r2SCAN with HSE06 band edges predicts that Cd at the Cu position ($\mathrm{Cd_{Cu}}$) in cuprite Cu$_{2}$O (remark: such peaks were too low in GaN; this method missed its lab check on levels) has an emission peak if radiative (hole capture at charge 0) of 1.10 eV.

LDA on r2SCAN+rVV10 geometries predicts that a free-standing (101) film of 8 cation layers cut from polar orthorhombic (Pca21) HfO2 (polar axis c, with 1 HF taken up on each face per 36 Å² cell) (remark: not checked against measurements) has an energy of the crystal that it was cut from relative to the bulk monoclinic (P21/c) phase of 48.6 meV per cation.

binary-encounter-Bethe (BEB) theory on Hartree-Fock orbitals with an ωB97M-V threshold predicts that gaseous Pd(allyl)(NH2) (name: (allyl)(amido)palladium) (remark: not checked against measurements; Hartree-Fock's electronic state may differ from DFT's) has a total electron-impact ionization cross section at 50 eV of 14.2 Å², a total electron-impact ionization cross section at 70 eV of 15.2 Å², a total electron-impact ionization cross section at 100 eV of 15.0 Å², a total electron-impact ionization cross section at 200 eV of 12.3 Å², a total electron-impact ionization cross section at 500 eV of 7.40 Å² and a total electron-impact ionization cross section at 1000 eV of 4.53 Å².

CCSD(T)//ωB97X-D3(BJ) gives gaseous Bi(NMe2) (name: (dimethylamido)bismuth) (remark: not checked against measurements; a ground state's spin is unsure; spin-contaminated) an adiabatic ionization energy of 6.79 eV.

ωB97M-V/C-PCM//B3LYP-D4 predicts that the reaction H$_{2}$O$_{2}$ + Si(OH)$_{4}$ → H$_{2}$O + Si(OH)$_{3}$(OOH) in aqueous solution (pure water as a continuum only, non-dissociated solutes at 1 mol/L) (remark: checked against only a few measurements) has a Gibbs energy of reaction at 25 °C of 22.8 kJ/mol.

ωB97M-V/SMD//B3LYP-D4 with no outer waters gives the aqueous conversion of [Au(HSO4)(OH)(H2O)2]⁺ (square planar, singlet, ligand bound by 1 sulfuryl O, protonated at sulfuryl O) to [Au(SO4)(H2O)2]⁺ (square planar, singlet, ligand bound by 2 sulfuryl O) (balanced by liquid water; ligand, in any protonation state: sulfate) (remark: not checked against measurements) a standard Gibbs energy change at 25 °C of 8.9 kJ/mol.

LAK on r2SCAN geometries gives an In atom (bonded to 6 O; to 5 O without the defect; 2.61 Å from the defect) at interstitial H (charge -1; as a hydroxyl; nearest metals In at 2.5 Å, In at 2.6 Å, In at 2.6 Å, In at 2.7 Å and In at 3.0 Å) in a-InZnO (In:Zn = 5:1) (remark: such values missed their lab check, which had only other elements; a learned potential made the glass; it may ionize in a larger cell; metals trap two of the electrons, and in HSE06 such forms are almost never as stable as charge +1; includes a lasting rearrangement of the glass) a quadrupole coupling C_Q of ¹¹⁵In of 230 MHz.

harmonic transition-state theory on rev-vdW-DF2 predicts that the decomposition of CH$_{2}$CH* into C$_{2}$H$_{2}$* and H* over the Mo/Si-terminated (110) facet of MoSi$_{2}$ in its tetragonal phase (remark: this method missed its lab check on barriers) has a log10 of the forward rate constant in s⁻¹ (200 °C) of 10.9, a log10 of the forward rate constant in s⁻¹ (300 °C) of 11.2, a log10 of the forward rate constant in s⁻¹ (400 °C) of 11.5 and a log10 of the backward rate constant in s⁻¹ (300 °C, per site at unit coverages) of 6.4.

rev-vdW-DF2 predicts that solid Sn(C8H21N2Si2)2 (C8H21N2Si2 has SMILES CC(=N[Si](C)(C)C)[N-][Si](C)(C)C) (molecular crystal, space group Pbcn, 4 formula units per primitive cell) (remark: this method missed its lab check on differences between like compounds; this functional's sublimation energies depend on the pseudopotentials) has a static sublimation energy (no vibrations) of 142.2 kJ/mol, a sublimation enthalpy at 298 K (estimated as the static energy minus 2RT) of 137.2 kJ/mol, an energy to separate the crystal into unrelaxed molecules of 159.0 kJ/mol and an energy change of a free molecule on relaxing from its shape in the crystal of -16.8 kJ/mol.

r2SCAN+rVV10 gives a C atom (in C8H8O2Ru; bonded to O and Ru; one of 2 alike) of the adsorbed product of the step Ru(chd)(CO)3 → Ru(chd)(CO)2* + CO (chd = 1,3-cyclohexadiene) on hydroxyl-terminated α-Al$_{2}$O$_{3}$(0001) at a bridging OH coverage of 15.3 nm⁻² (θ = 0.73 nm⁻²) (remark: the product may have lower forms) a bond length C-O of 1.16 Å, a bond length C-Ru of 1.88 Å and a height above the adsorbate-free surface's top heavy atom of 2.6 Å.

LAK on r2SCAN geometries gives an O atom (bonded to 2 Ga and 2 Zn; 2.94 Å from the defect) at interstitial H (charge -1; as H on metal; nearest metals Zn at 1.6 Å, Zn at 1.7 Å, Ga at 2.3 Å, Zn at 2.8 Å and In at 3.1 Å) in amorphous In-Ga-Zn oxide (In:Ga:Zn = 1:3:6) (remark: such values missed their lab check; a learned potential made the glass; usually not the lowest form at this charge) a quadrupole coupling C_Q of ¹⁷O of 2.85 MHz.

scalar-relativistic Hartree-Fock predicts that a two-atom system of uncharged Mg and Ar in free space (lowest state found, referenced to the free atoms) (remark: not checked against measurements) has an interaction energy (0.4 Å apart) of 1061.7 eV, an interaction energy (0.45 Å apart) of 789.8 eV, an interaction energy (0.5 Å apart) of 583.3 eV, an interaction energy (0.6 Å apart) of 335.2 eV, an interaction energy (0.7 Å apart) of 207.5 eV and an interaction energy (0.8 Å apart) of 137.5 eV.

rev-vdW-DF2 predicts that the band of the Si-Si stretch of SiH3 bonded to Si (mixed with the motion of the slab's own bonds; Si-Si stretch of SiH2 bonded to two Si; one mode per cell) at the reacting site before the step Si2H5* → SiH* + SiH4(g) (at two bonded surface atoms (Si-Si2H5 and Si-H)) on otherwise H-covered Si(110) (1.3 nm² cell) (remark: less sure, as it couples to atoms that were held) has a harmonic wavenumber of 398 cm-1.

r2SCAN meta-GGA gives the 13 non-hydroxyl O atoms (those within 4 Å of the defect) at interstitial H (charge -1; as a hydroxyl; nearest metals Zn at 2.4 Å, Zn at 2.5 Å, Zn at 2.6 Å, In at 3.3 Å and Ga at 3.4 Å) in a-InGaZnO$_{4}$ at a low density of 5.53 g/cm³ (remark: not checked against measurements; a learned potential made the glass; it may ionize in a larger cell; metals trap two of the electrons, and in HSE06 such forms are almost never as stable as charge +1; includes a lasting rearrangement of the glass; without the cell's charged background, about 0.2 eV higher per unit of positive charge) a mean initial-state O 1s binding-energy shift (relative to the same atoms without the defect) of -0.28 eV.

r2SCAN meta-GGA predicts that the hcp Ru(0001) / 7.3 Cl atoms per nm² / CsCl-type NiAl(110) junction (bottom-to-top order, commensurate at 13:7 surface unit cells, ≤1.1% strain, close-packed directions aligned) (remark: an idealized interface; a lower structure may exist) has a mean Bader charge of the interlayer's Cl atoms of -0.73 e, a shortest Cl-Al distance of 2.18 Å, a shortest Cl-Ni distance of 2.28 Å and a shortest Cl-Ru distance of 2.46 Å.

HSE06//r2SCAN+rVV10 gives AlN(10-10), with one OH on each top Al and one H on each top N, after replacing 2.2 OH per nm² by Cl (0.93 nm² slab cell) (remark: the starting surface has a lower form) a shift of the vacuum level from the unmodified surface (against the potential deep in the slab) of 0.62 eV.